[DFT-HSE06] PtTiSi (P63mc), neutral Ti antisite on the Si site (Ti(Si)), 36-atom supercell, elemental reference states (remark: doubtful: it includes the strain energy of another functional's geometry): E_form = 2.1 eV
[r2SCAN+rVV10] WTa3S7Se (Cm), I replacing S (I(S)) (site 6 of 7), site fraction 1/21: length of lattice vector a = 5.739 Å, b-axis length = 3.313 Å, unit-cell parameter c = 25.12 Å, average nearest-neighbor distance at the 3-coordinate dopant site = 2.833 Å, relative change in volume per atom = 2.012 %
[DFT-PBEsol] SnGe2S3 (P21/m): calculated Eg = 0.0 eV
[DFT-r2SCAN] Hf4ZnInN2 (P-6m2), neutral Hf vacancy (site 2 of 2), 32-atom cell, from the pure elements: E_form = 3.3 eV
[DFT-HSE06] Al6NAsSb4 (C2): ΔHf = -0.3 eV atom⁻¹
[mBEEF] Sn6S2SeTe3 (C2/m), Br replacing Te (Br(Te)) (site 2 of 2), site fraction 1/9: calculated HOMO-LUMO energy gap ΔEHL = 0.000 eV
[DFT-r2SCAN] Ga2Ge2O7 (P21/c), (010) surface, 14.6 Å film: electron affinity (EA) = 5.4 eV
[HISS] AuBi2Sb (R-3m), (10-10) surface, 6.2 Å film (remark: doubtful: it includes the strain energy of another functional's geometry): surface energy σ = 0.3 J/m^2
[DFT-r2SCAN] AuPtLa2Ge4 (P-1): ΔHf = -0.9 eV atom⁻¹
[HSEsol] TaHfS2Se2 (Cm), two-dimensional structure, 1 layer thick: calculated Eg = 0.0 eV
[r2SCAN+rVV10] MnY2AsO8(1 0 0) slab (I-4m2), 7.1 Å thick layer (remark: doubtful: it includes the strain energy of another functional's geometry): surface energy σ = 0.8 J/m^2
[DFT-HSE06] Co2Ru3Mo2 (P3m1): DOS within ~0.4 eV of EF = 0.629 states/eV per atom, DOS spin polarization near EF = -12.77 %, max. atomic spin moment ms = 2.222 μB
[DFT-r2SCAN] Pt2B (P63/mmc): length of lattice vector a = 2.927 Å, unit-cell parameter c = 10.34 Å
[DFT-PBEsol] Al3Sc4N7 (Cm), neutral Al monovacancy (V(Al)) (site 1 of 3), periodic cell with 42 atoms: max. atomic spin moment ms = 0.126 μB
[PET-OMat-S (machine-learned potential)] GaCuPdIr(1 1 0) slab (F-43m), 8.4 Å thick layer: surface energy σ = 1.5 J/m^2
[DFT-r2SCAN] Pd8Ga2Ge (Immm), neutral Ga-on-Pd antisite (next to 2 Ga, 2 Ge and 8 Pd), 33-atom cell, from the pure elements: E_form = -0.5 eV
[DFT-HSE06] ordered Sn0.5GeSi1.5N4 (Imm2), neutral N monovacancy (V(N)) (next to 1 Ge and 3 Si), periodic cell with 28 atoms: calculated max. energy gap near EF = 0.969 eV, calculated HOMO-LUMO energy gap ΔEHL = 0.000 eV
[DFT-r2SCAN] Zn4LaMg2 (I4/mmm) (remark: doubtful): DOS within ~0.2 eV of EF = 0.373 states/eV per atom
[DFT-PBEsol] Hg2La (P6/mmm): ΔHf = -0.6 eV atom⁻¹
[DFT-HSE06] AlCo2Si2 (P-3m1), Be replacing Si (Be(Si)), dopant: Be, 25%: DOS within ~0.4 eV of EF = 0.427 states/eV per atom
[HISS] AlSeI (C2/m): calculated max. energy gap near EF = 3.104 eV, calculated HOMO-LUMO energy gap ΔEHL = 3.104 eV
[DFT-r2SCAN] Hf8CN5 (Cm), neutral Hf monovacancy (V(Hf)) (site 6 of 8), periodic cell with 28 atoms: average outward movement of the atoms coordinating the defect site = 0.086 Å, maximum host-atom displacement Δr_max = 0.177 Å
[rVV10] In4PbGe3Te4 (Pm): ΔHf = -0.1 eV atom⁻¹
[DSH] ZrSrO3 (C2/m): calculated max. energy gap near EF = 6.790 eV, calculated HOMO-LUMO energy gap ΔEHL = 6.790 eV
[DFT-r2SCAN] CaF2 (Pnma), Ba replacing Ca (Ba(Ca)), dopant: Ba, 25%: calculated max. energy gap near EF = 7.832 eV, calculated HOMO-LUMO energy gap ΔEHL = 7.832 eV [lab value: undoped CaF2 (Fm-3m): band gap 12.1 eV (bulk)]
[BLYP] BaSrCl4 (R-3m), (11-20) surface, 10.0 Å film: electron affinity (EA) = 1.3 eV
[DFT-r2SCAN] MnAu4Ag (P4/mmm), (101) surface, 6.3 Å film (remark: not the ground state): mean NN distance = 2.741 Å, height difference between the highest and lowest nuclei in the film = 5.100 Å, minimum atomic pair distance r_min = 2.651 Å
[TASK] InCdSbSe(11-20) slab (R3m), 13.4 Å thick layer: ionization potential = 5.1 eV
[DFT-PBEsol] Al2GaLaO6 (P-1): orientationally averaged electronic relative permittivity εr,∞ = 3.699, polarization-averaged long-wavelength refractive index = 1.923
[EAM (force field)] FeCo2Pt (I-4m2): mean atomic volume = 12 Å3/atom
[DFT-PBEsol] Al2CrNb3C2 (P3m1), Zn replacing Al (Zn(Al)) (15-fold site), site fraction 1/8: energy of substitution = 0.5 eV
[PBEsol+SOC] Sn2Ir2Ce (P4/nmm): net magnetic moment μ = 0.1 Bohr magnetons per atom